DFT results

[rVV10] TiP2O6F2 (space group P-3m1), nanosheet, N = 2 layers: mean electron effective mass = 0.99 m_e
[r2SCAN+D3(BJ)] HfZr3S8 (space group R-3m), nanosheet, N = 2 layers: calculated band gap = 1.4 eV
[HSE] CaAg2GeS4 (100) (space group I222), 13.5 Å thick film: calculated band gap = 1.9 eV
[GGA-PBEsol] LaRhPdP2, thin (100)-oriented layer, thickness ≈ 8 Å, indices referred to the ordered cell, Nd substituted for the outermost La: net magnetic moment = 0.3 μB/atom